{"formula": "Al₂NP", "sg": "P3m1, trigonal", "xc": "PET-MAD-S 1.6 (machine-learned potential)", "bulk modulus B0 [GPa]": 124}
{"formula": "Sc2SeS", "sg": "R-3m", "xc": "PBEsol", "bulk modulus B0 [GPa]": 98}
{"formula": "VMoSi4", "sg": "C2/m", "xc": "PET-OMat-S (machine-learned potential)", "bulk modulus B0 [GPa]": 186}
{"formula": "hcp metallic rhodium", "sg": "P6₃/mmc, hexagonal", "experiment": "Rh (fcc, Fm-3m): bulk modulus = 280.1 GPa", "xc": "PET-OMAD-S (machine-learned potential)", "bulk modulus B0 [GPa]": 300}